Calculated properties

Compound, Space group, Case, Functional, Remark, Result, experiment
MgO (magnesia), "Fm3̄m, no. 225", -, DFT-PBE, -, Voigt–Reuss–Hill shear modulus 120.0 GPa; Young's modulus E in the Hill approximation 285.1 GPa; C11 275.1 GPa; C12 91.09 GPa; C44 143.3 GPa, "shear modulus 132 GPa (298 K), Young's modulus 315 GPa (ceramic, 298 K, typical value), C11 297.8 GPa (293 K), C12 93 GPa (periclase, single crystal, 298 K, adiabatic), C44 148 GPa (periclase, single crystal, 298 K)"
In2AlAs3, I-4m2, -, PBE+D3(BJ), -, Voigt–Reuss–Hill shear modulus 29.83 GPa; Young's modulus E in the Hill approximation 76.65 GPa; C11 106.6 GPa; C12 26.17 GPa; C13 46.13 GPa, -
LiH₂AlCO₅, "Imma, no. 74", -, MACE-MPA-0 (machine-learned potential), -, Voigt–Reuss–Hill shear modulus 22.15 GPa; Young's modulus E in the Hill approximation 60.40 GPa; VRH Poisson's ratio 0.363; longitudinal acoustic velocity (polycrystalline average) 6.778 km s⁻¹; polycrystalline transverse sound velocity 3.139 km s⁻¹; Debye temperature Θ_D from the average sound velocity 497.9 K, -
CsNaCl2, R-3m, -, PET-OMAD-S (machine-learned potential), -, Voigt–Reuss–Hill shear modulus 8.95 GPa; Young's modulus E in the Hill approximation 23.01 GPa; C11 24.94 GPa; C12 11.27 GPa; C13 14.35 GPa; C33 35.50 GPa, -
Al3 As2 P1, "Imm2, no. 44", -, GFN1-xTB (tight binding), -, Voigt–Reuss–Hill shear modulus 31.76 GPa; Young's modulus E in the Hill approximation 82.51 GPa; VRH Poisson's ratio 0.299; empirically predicted hardness H_V 4.796 GPa; longitudinal acoustic velocity (polycrystalline average) 5.734 km s⁻¹; polycrystalline transverse sound velocity 3.070 km s⁻¹, -
fcc elemental silver, -, -, PET-OMat-S (machine-learned potential), -, Voigt–Reuss–Hill shear modulus 21.73 GPa; Young's modulus E in the Hill approximation 60.22 GPa; C11 102.5 GPa; C12 80.10 GPa; C44 33.82 GPa, "shear modulus 30.3 GPa (293 K, isotropic aggregate), Young's modulus 76 GPa (fcc, annealed), C11 122 GPa (cubic, single crystal, 298 K, adiabatic), C12 93.4 GPa (single crystal, 293 K), C44 46 GPa (fcc, single crystal)"
Cl1 Mg2 P1, "R3m, no. 160", -, MACE-MPA-0 (machine-learned potential), -, Voigt–Reuss–Hill shear modulus 8.59 GPa; Young's modulus E in the Hill approximation 23.57 GPa; C11 63.17 GPa; C12 40.54 GPa; C13 13.59 GPa; C33 37.41 GPa, -
NbSi3C4, P3m1, -, PET-MAD-S 1.6 (machine-learned potential), -, Voigt–Reuss–Hill shear modulus 124.2 GPa; Young's modulus E in the Hill approximation 310.4 GPa; C11 411.9 GPa; C12 98.94 GPa; C13 96.03 GPa; C33 457.8 GPa, -
In1 O3 Sc1, "C2/m, no. 12", -, MACE-MPA-0 (machine-learned potential), -, Voigt–Reuss–Hill shear modulus 43.28 GPa; Young's modulus E in the Hill approximation 118.0 GPa, -
ZnSiN2, P-6m2, -, r2SCAN+D3(BJ), -, Voigt–Reuss–Hill shear modulus 76.64 GPa; Young's modulus E in the Hill approximation 205.8 GPa; C11 303.8 GPa; C12 224.0 GPa; C13 149.7 GPa; C33 310.3 GPa, -
Ba2 O6 Sn1 Zr1, "P4/mmm, no. 123", -, SevenNet-l3i5 (machine-learned potential), -, Voigt–Reuss–Hill shear modulus 89.26 GPa; Young's modulus E in the Hill approximation 222.3 GPa; C11 274.2 GPa; C12 77.68 GPa; C13 81.65 GPa; C33 278.9 GPa, -
Al1 Fe1 O3, "R3c, no. 161", -, MACE-MPA-0 (machine-learned potential), not the ground state, Voigt–Reuss–Hill shear modulus 88.97 GPa; Young's modulus E in the Hill approximation 230.5 GPa; C11 338.5 GPa; C12 155.8 GPa; C13 103.7 GPa; C33 300.4 GPa, -
Co3 Fe2 Ni3, "Pmmm, no. 47", -, PET-OMat-S (machine-learned potential), -, Voigt–Reuss–Hill shear modulus 88.10 GPa; Young's modulus E in the Hill approximation 227.4 GPa, -
ThSbTe, P4/nmm, -, SevenNet-0 (machine-learned potential), -, Voigt–Reuss–Hill shear modulus 20.41 GPa; Young's modulus E in the Hill approximation 55.35 GPa; C11 81.48 GPa; C12 61.43 GPa; C13 47.79 GPa; C33 98.42 GPa, -
Hf3Ge3N8, R-3m, -, DFT-PBE, -, Voigt–Reuss–Hill shear modulus 111.5 GPa; Young's modulus E in the Hill approximation 280.8 GPa; C11 357.0 GPa; C12 108.3 GPa; C13 108.2 GPa; C33 391.2 GPa, -
rocksalt strontia, "Fm3̄m, no. 225", -, DFT-r2SCAN, -, Voigt–Reuss–Hill shear modulus 59.94 GPa; Young's modulus E in the Hill approximation 148.2 GPa; C11 185.0 GPa; C12 47.93 GPa; C44 54.81 GPa, "shear modulus 60.7 GPa (240 K, Hill average of single-crystal elastic constants), Young's modulus 143 GPa (cubic, 293 K, polycrystal average from single-crystal data), C11 170 GPa (rocksalt), C12 43.5 GPa (rock salt, single crystal), C44 56 GPa (NaCl type, single crystal, 298 K)"
Ge1 Sn1 V6, "Pm3̄, no. 200", -, SevenNet-0 (machine-learned potential), -, Voigt–Reuss–Hill shear modulus 48.42 GPa; Young's modulus E in the Hill approximation 132.2 GPa; C11 220.3 GPa; C12 134.2 GPa; C44 52.35 GPa, -
GaScInN3, P3m1, -, SevenNet-l3i5 (machine-learned potential), -, Voigt–Reuss–Hill shear modulus 49.69 GPa; Young's modulus E in the Hill approximation 136.8 GPa; C11 282.1 GPa; C12 159.3 GPa; C13 113.5 GPa; C33 326.3 GPa, -
In2 S1 Se1, "Pmn2₁, no. 31", -, SevenNet-0 (machine-learned potential), -, Voigt–Reuss–Hill shear modulus 10.58 GPa; Young's modulus E in the Hill approximation 27.68 GPa; VRH Poisson's ratio 0.308; longitudinal acoustic velocity (polycrystalline average) 2.696 km s⁻¹; polycrystalline transverse sound velocity 1.419 km s⁻¹; Debye temperature Θ_D from the average sound velocity 157.6 K, -
CdSiAs₂ (cadmium silicon diarsenide), "R3m, no. 160", -, PET-MAD-S 1.6 (machine-learned potential), -, Voigt–Reuss–Hill shear modulus 22.84 GPa; Young's modulus E in the Hill approximation 60.58 GPa; C11 84.96 GPa; C12 46.28 GPa; C13 37.18 GPa; C33 114.7 GPa, -
Ge1 Si1, "P3̄m1, no. 164", -, Tersoff (force field), -, Voigt–Reuss–Hill shear modulus 56.35 GPa; Young's modulus E in the Hill approximation 138.8 GPa; C11 166.4 GPa; C12 52.44 GPa; C13 39.87 GPa; C33 178.8 GPa, -
Hf3ZrC3N, Pmmm, -, MACE-MPA-0 (machine-learned potential), -, Voigt–Reuss–Hill shear modulus 202.8 GPa; Young's modulus E in the Hill approximation 493.4 GPa; VRH Poisson's ratio 0.216; longitudinal acoustic velocity (polycrystalline average) 7.037 km s⁻¹; polycrystalline transverse sound velocity 4.234 km s⁻¹; Debye temperature Θ_D from the average sound velocity 602.1 K, -
NbP (niobium monophosphide), "P6̄m2, no. 187", keeping the MoP lattice, PET-OMat-S (machine-learned potential), -, Voigt–Reuss–Hill shear modulus 134.7 GPa; Young's modulus E in the Hill approximation 347.9 GPa; C11 340.6 GPa; C12 190.3 GPa; C13 242.7 GPa; C33 598.1 GPa, -
Co1 Mn1 Ni6, "P4/mmm, no. 123", -, MACE-MPA-0 (machine-learned potential), -, Voigt–Reuss–Hill shear modulus 100.3 GPa; Young's modulus E in the Hill approximation 256.7 GPa; C11 285.4 GPa; C12 152.9 GPa; C13 147.4 GPa; C33 284.2 GPa, -
Ca4 Se3 Te1, "Cm, no. 8", -, MACE-MPA-0+D3(BJ) (machine-learned potential), -, Voigt–Reuss–Hill shear modulus 5.30 GPa; Young's modulus E in the Hill approximation 15.06 GPa, -
Al1 Co1 Cu1, "P3m1, no. 156", -, EAM (force field), doubtful: it relaxed to a cell whose proportions differ from the given one's by over 8%, Voigt–Reuss–Hill shear modulus 30.17 GPa; Young's modulus E in the Hill approximation 80.70 GPa; C11 133.7 GPa; C12 60.78 GPa; C13 49.35 GPa; C33 159.0 GPa, -
As1 Bi1 Sr3, "Pm3̄m, no. 221", -, DFT-PBEsol, -, Voigt–Reuss–Hill shear modulus 20.61 GPa; Young's modulus E in the Hill approximation 50.58 GPa; C11 83.38 GPa; C12 4.65 GPa; C44 12.95 GPa; VRH Poisson's ratio 0.227, -
Ge2 Hf1 O8 Si1, "Cmm2, no. 35", -, PET-OMat-S (machine-learned potential), -, Voigt–Reuss–Hill shear modulus 123.8 GPa; Young's modulus E in the Hill approximation 311.9 GPa, -
Br2 K1 P1 Sn1, "P6̄m2, no. 187", -, DFT-r2SCAN, -, Voigt–Reuss–Hill shear modulus 12.51 GPa; Young's modulus E in the Hill approximation 33.09 GPa; C11 46.42 GPa; C12 30.03 GPa; C13 15.70 GPa; C33 64.00 GPa, -
4H-carborundum, "P6₃mc, no. 186", starting from the P63mc structure, PET-OMAD-S (machine-learned potential), -, Voigt–Reuss–Hill shear modulus 177.1 GPa; Young's modulus E in the Hill approximation 415.9 GPa; C11 473.3 GPa; C12 112.4 GPa; C13 53.45 GPa; C33 530.5 GPa, "Young's modulus 405 GPa (4-layer polytype, ceramic, mixed 4H/6H, powder with 3.36 wt% O, 3.15 g/cm3), C11 502 GPa (hexagonal (4H, 6H), single crystal, one value given for both 4H and 6H), C12 95 GPa (hexagonal (4H, 6H), single crystal, one value given for both 4H and 6H), C13 56 GPa (hexagonal (4H, 6H), single crystal, one value given for both 4H and 6H), C33 553 GPa (4H, 300 K); SiC (α, P63mc): shear modulus 179 GPa"
InAl3Sb4, P-4m2, -, DFT (LDA), -, Voigt–Reuss–Hill shear modulus 27.60 GPa; Young's modulus E in the Hill approximation 70.72 GPa; C11 96.21 GPa; C12 24.56 GPa; C13 41.24 GPa, -
Cu1 O2 Zn1, "P3m1, no. 156", -, MACE-MPA-0 (machine-learned potential), -, Voigt–Reuss–Hill shear modulus 23.14 GPa; Young's modulus E in the Hill approximation 65.43 GPa; C11 164.2 GPa; C12 123.4 GPa; C13 96.88 GPa; C33 173.1 GPa, -